Computed values

When P substituting for Al at the coincidence interface of Al3Sc(111) with two sheets of graphene (one solute per 0.87 nm² of interface, 3:16 surface-cell match, rotation angle 30°, graphene under 1.8% and 1.8% in-plane strain) is calculated with r2SCAN+rVV10 (remark: not checked against measurements; an idealized interface, with no sites tried inside the graphene), the surface segregation energy of a substitutional solute from bulk Al$_{3}$Sc onto the Al$_{3}$Sc fracture surface (< 0 when bound) is -1.19 eV.
When S-for-Al substitution at the CSL interface of Al$_{3}$Sc(111) and WC-type TaN(0001) (Ta-terminated) (A = 0.87 nm² per solute, coincidence lattice of 1:4 surface meshes, azimuthal rotation 0°, TaN strained by -1.6% and -1.6%) is calculated with r2SCAN meta-GGA (remark: not checked against measurements; an idealized interface, with no sites tried inside the TaN; the host has moments that may be an artifact; the conductor would break within itself first), the surface segregation energy of a substitutional solute from bulk Al$_{3}$Sc onto the Al$_{3}$Sc fracture surface (< 0 when bound) is -1.91 eV.
We ran r2SCAN meta-GGA on Si substituting for Al at the coincidence interface of Al3Sc(111) with Ru(0001) (one solute atom per 0.87 nm², matched at 3:13 surface cells, rotated by 16.1°, Ru strained by 2.7% and 2.7%) (remark: not checked against measurements; an idealized interface, with no sites tried inside the Ru; the conductor would break within itself first) and found that its free-surface segregation energy from a substitutional site in bulk Al3Sc (negative if bound) (solute on the Ru fracture surface) is -0.40 eV.
We ran r2SCAN meta-GGA on silicon substituted for scandium at the coincidence interface of Al$_{3}$Sc(111) and oxygen-terminated alpha-quartz SiO$_{2}$(0001) (A = 0.87 nm² per solute, coincidence lattice of 3:4 surface meshes, azimuthal rotation 30°, SiO$_{2}$ strained by 1.7% and 1.7%) (remark: not checked against measurements; an idealized interface, with no sites tried inside the SiO2; the partner has distorted; a lower structure may exist; the conductor would break within itself first; the fracture surfaces are metastable; the bare oxygen-rich face may have a lower form) and found that its surface segregation energy of a substitutional solute from bulk Al$_{3}$Sc onto the Al$_{3}$Sc fracture surface (< 0 when bound) is -2.21 eV.